ZnSiTeO6 in P4_2nm, tetragonal; DFT (r2SCAN); density 5.98 g/cm^3; energy above the convex hull of competing phases 104 meV atom⁻¹; cohesive energy (E_coh) 4.56 eV/atom
AgCuHgZnI6 in C2; r²SCAN+rVV10; cell volume per atom 34.9 Å³/atom
KInOS in I212121; DFT (r2SCAN); density 3.60 g/cm^3; energy above the convex hull of competing phases 137 meV atom⁻¹; cohesive energy (E_coh) 3.64 eV/atom
Ba2MnO3 in C2/c; r²SCAN+U; bulk modulus K 75 GPa
U8NbMo2Tc in Pmmm; r²SCAN+rVV10; cell volume per atom 17.9 Å³/atom
TiMoSi4 in Cmmm, orthorhombic; DFT (r2SCAN); net magnetic moment μ 0.00 μB per atom
MnHg2In4Sn2 in P2/m; DFT (r2SCAN); shear modulus 13 GPa; Young modulus 35 GPa
K3Ba4Mn12Ga4As16 in P-3m1, trigonal, (10-10) face; DFT (r2SCAN); E_surf 0.66 J m-2